Simulation summary

## polar orthorhombic (Pca21) Hf0.5Zr0.5O2 with Sb on 12.5% of the cation sites and compensating vacancies on 3.12% of the O sites, stress-free, one quasi-random Hf14Zr14Sb4O62 cell, uniform polarization reversal through the tetragonal structure
DFT-r2SCAN results
remark: the same calculation in r2SCAN+rVV10 missed its lab check; real films switch at far lower fields
intrinsic coercive field from the path's steepest slope (forward): 16.5 MV/cm
intrinsic coercive field from the path's steepest slope (backward): 8.5 MV/cm

## polar orthorhombic (Pca21) ZrO2 with Al on 3.12% of the cation sites and Ta on 3.12% of the cation sites, stress-free, one quasi-random Zr30AlTaO64 cell, uniform polarization reversal with oxygen crossing the cation planes, through Pbcm
r2SCAN+rVV10 results
remark: this method missed its lab check; real films switch at far lower fields
intrinsic coercive field from the path's steepest slope (forward): 12.6 MV/cm
intrinsic coercive field from the path's steepest slope (backward): 12.8 MV/cm

## wurtzite GaN with 6.25% Be on the cation sublattice compensated by V_N on 2.08% of N sites, zero pressure, single Ga45Be3N47 SQS realization, uniform (no nucleation or domain walls) switching through the layered hexagonal structure
DFT (LDA) results
remark: the same calculation in r2SCAN+rVV10 missed its lab check; real films switch at far lower fields
intrinsic coercive field from the path's steepest slope (forward): 41.2 MV/cm
intrinsic coercive field from the path's steepest slope (backward): 40.3 MV/cm

## Ce-substituted Pca2₁ Hf0.5Zr0.5O2, 6.25% of cation sites, (001)-oriented film at -3% epitaxial strain, biaxial, one Hf15Zr15Ce2O64 special quasirandom structure, uniform switching in which polar layers become spacers and vice versa
DFT (LDA) results
remark: the same calculation in r2SCAN+rVV10 missed its lab check; real films switch at far lower fields
intrinsic coercive field from the path's steepest slope (forward): 11.5 MV/cm
intrinsic coercive field from the path's steepest slope (backward): 11.3 MV/cm